Computed values

DFT (r2SCAN) predicts that NbGa2Al (space group I-4m2, tetragonal) has a median phonon energy weighted by contribution to the resistivity at 77 K of 17 meV. DFT (r2SCAN) gives NdPd2Si (space group Pnma, orthorhombic) a median phonon energy weighted by contribution to the resistivity at 77 K of 9.2 meV. PBEsol+SOC gives ZrPtCu4 (space group F-43m) a median phonon energy weighted by contribution to the resistivity at 77 K of 13 meV. PBEsol+SOC gives full-Heusler Ni2HfSn (space group Fm-3m) a median phonon energy weighted by contribution to the resistivity at 77 K of 8.3 meV. DFT (r2SCAN) gives strontium digermanide (space group P-3m1, trigonal) a median phonon energy weighted by contribution to the resistivity at 77 K of 11 meV. DFT (r2SCAN) gives SrPdIn4 (space group Cmcm, orthorhombic) a median phonon energy weighted by contribution to the resistivity at 77 K of 8.3 meV. DFT (r2SCAN) predicts that LaMgPt4 (space group F-43m, cubic) has a median phonon energy weighted by contribution to the resistivity at 77 K of 5.6 meV. DFT (r2SCAN) gives Zr4InSnC2 (space group P-6m2, hexagonal) a median phonon energy weighted by contribution to the resistivity at 77 K of 12 meV. PBEsol+SOC predicts that Cu3Au-type TiPt3 has a median phonon energy weighted by contribution to the resistivity at 77 K of 14 meV. DFT (r2SCAN) predicts that Ta2Nb3Mo2 (space group R-3m, rhombohedral) has a median phonon energy weighted by contribution to the resistivity at 77 K of 16 meV. DFT (PBEsol) gives YRh4Ge2 (space group Pnma, orthorhombic) a median phonon energy weighted by contribution to the resistivity at 77 K of 12 meV. DFT (r2SCAN) predicts that ZrTi3Sb2P2 (space group P3m1) has a median phonon energy weighted by contribution to the resistivity at 77 K of 22 meV. DFT (r2SCAN) gives La4As3 (space group I-43d, cubic) a median phonon energy weighted by contribution to the resistivity at 77 K of 9.3 meV. DFT (r2SCAN) gives Zr3Al2 (space group P4_2/mnm, tetragonal) a median phonon energy weighted by contribution to the resistivity at 77 K of 11 meV. DFT (r2SCAN) predicts that Pd5Au2In (space group I4/mmm, tetragonal) has a median phonon energy weighted by contribution to the resistivity at 77 K of 11 meV. PBEsol+SOC gives YGaI (space group P-3m1, trigonal) a median phonon energy weighted by contribution to the resistivity at 77 K of 14 meV. DFT (r2SCAN) gives TiRhPdCu (space group Pmmm, orthorhombic) a median phonon energy weighted by contribution to the resistivity at 77 K of 19 meV. PBEsol+SOC predicts that hafnium digermanide (space group Cmcm, orthorhombic) has a median phonon energy weighted by contribution to the resistivity at 77 K of 14 meV. DFT (r2SCAN) predicts that Ta5Si (space group Cmmm, orthorhombic) has a median phonon energy weighted by contribution to the resistivity at 77 K of 13 meV. DFT (r2SCAN) gives Ti2VSi6 (space group C222, orthorhombic) a median phonon energy weighted by contribution to the resistivity at 77 K of 28 meV. DFT (r2SCAN) gives ScCuSi (space group Pnma, orthorhombic) a median phonon energy weighted by contribution to the resistivity at 77 K of 15 meV. DFT (r2SCAN) predicts that Pd5TlAs (space group P4/mmm, tetragonal) has a median phonon energy weighted by contribution to the resistivity at 77 K of 11 meV. DFT (r2SCAN) predicts that Sr2CuGa7 (space group P-4m2) has a median phonon energy weighted by contribution to the resistivity at 77 K of 6.6 meV. DFT (r2SCAN) predicts that cubic Laves phase CaRh2 has a median phonon energy weighted by contribution to the resistivity at 77 K of 10 meV.